DFT results

We ran r2SCAN ΔSCF on r2SCAN+rVV10 geometries on a C atom (in a molecule with no bond to the surface; bonded to 3 H and C) of intact adsorbed Si(nPr)Cl3 on amorphous SiO2 with 4.1 OH per nm² (coverage 0.69 per nm²) (remark: its lab check passed, but had no case like this; one small patch, and a learned potential made the glass; the surface is metastable, as it has a lower form) and found that its C 1s binding energy (referenced to the vacuum level of the adsorbate-free surface, calibrated to one measured line) is 289.49 eV. We ran PBEsol ΔSCF on r2SCAN+rVV10 geometries on a C atom (bonded to H and 2 C, and to 2 W of the surface) of intact adsorbed Ru(EtCp)2 on pristine tungsten (110) substrate (coverage 0.88 per nm²) (remark: its lab check passed, but had no case like this; partly dissociated, with a bond stretched by over 18%) and found that its C 1s core-level binding energy (CLBE, Fermi-level reference, aligned to one measured peak) is 284.92 eV. When a C atom (bonded to H, O and C) of intact adsorbed MeCHO on Ru(0001) with one hcp-bound O atom per four top-layer Ru atoms (2×2 periodicity) (coverage 0.99 per nm²) is calculated with r2SCAN ΔSCF on r2SCAN+rVV10 geometries, the C 1s core-level binding energy (CLBE, Fermi-level reference, aligned to one measured peak) is 285.56 eV. When a C atom (in C6H18N3Si; bonded to 3 H and N; C-N 1.45 Å) of reacted SiH(NMe2)3 (split into C6H18N3Si (on Rh) and H (on Rh)) on pristine rhodium (111) substrate (coverage 1.01 per nm²) is calculated with r2SCAN ΔSCF on r2SCAN+rVV10 geometries (remark: its lab check passed, but had no case like this; other products may be lower; the hole is probably overscreened in this small cell), the C 1s core-level binding energy (CLBE, Fermi-level reference, aligned to one measured peak) is 285.46 eV. We ran PBEsol ΔSCF on r2SCAN+rVV10 geometries on a C atom (in C9H24HfN3; bonded to 3 H and N; one of 3 alike) of the adsorbed product of the step Hf(NEtMe)4 → Hf(NEtMe)3* + NEtMe* on p(2×2) asymmetric-dimer reconstruction of clean Si(100) (coverage 0.85 per nm²) (remark: its lab check passed, but had no case like this; the product may have lower forms) and found that its C 1s binding energy (referenced to the vacuum level of the adsorbate-free surface, calibrated to one measured line) is 290.84 eV. When a C atom (in C2H6Al; bonded to 3 H and Al, and to Ru of the surface) of reacted AlMe2Cl (split into C2H6Al (on Ru) and Cl (on Al and Ru)) on clean RuAl(110) surface (coverage 1.00 per nm²) is calculated with PBEsol ΔSCF on r2SCAN+rVV10 geometries (remark: its lab check passed, but had no case like this; other products may be lower), the C 1s core-level binding energy (CLBE, Fermi-level reference, aligned to one measured peak) is 283.66 eV. When a C atom (bonded to H, 2 C and Co, and to Mo of the surface) of intact adsorbed CoCp2 on pristine molybdenum (110) substrate (coverage 0.89 per nm²) is calculated with PBEsol ΔSCF on r2SCAN+rVV10 geometries (remark: its lab check passed, but had no case like this; partly dissociated, with a bond stretched by over 18%), the C 1s core-level binding energy (CLBE, Fermi-level reference, aligned to one measured peak) is 284.62 eV. We ran HSE06 ΔSCF on r2SCAN+rVV10 geometries on a C atom (bonded to 3 H and C; one of 4 alike) of intact adsorbed SiH3(NiPr2) on clean MgO(100) surface (coverage 0.71 per nm²) (remark: its lab check passed, but had no case like this) and found that its C 1s binding energy (referenced to the vacuum level of the adsorbate-free surface, calibrated to one measured line) is 289.16 eV.